Hf5Ru4Zn (P4/mmm), (101) surface, 12.6 Å film
functional: rMS-RPBEl
theoretical bandgap energy: 0.00 eV

(001)-oriented TaPt2 surface (I4/mmm, no. 139), 8.4 Å slab
functional: HSEsol
theoretical bandgap energy: 0.00 eV